DFT results

transition-state theory on ωB97M-V//r2SCAN+rVV10 with a CCSD(T) cluster correction gives the reaction SnH4(g) + H* → SnH3* + H2(g) (exchange with a surface group; the molecule's Sn atom gives one of its own H atoms to the leaving group, and takes the surface's) at a surface Si atom on (2×1) phase of H-covered Si(001) (slab model with a 2.36 nm² lateral cell) (remark: not checked against measurements) a log10[k(800 °C)/s⁻¹], starting from the adsorbed state of 4.2.

transition-state theory on HSE06-D3(BJ)//r2SCAN+rVV10 with a ωB97M-V cluster correction predicts that the reaction O-MoCl4* + Si2H6 → O-MoHCl3* + SiH2(SiH3)Cl (ligand swap with a co-reactant; following O-H* + MoCl5 → O-MoCl4* + HCl; the grafted Mo is bonded to one O of the surface) on α-cristobalite SiO₂(101) with single silanols (one OH per surface Si) at 4.9 per nm² (slab model with a 1.63 nm² lateral cell) (remark: not checked against measurements) has a log10[k(300 °C)/s⁻¹], starting from the adsorbed state of 4.9 and a log10[k(400 °C)/s⁻¹], starting from the adsorbed state of 5.8.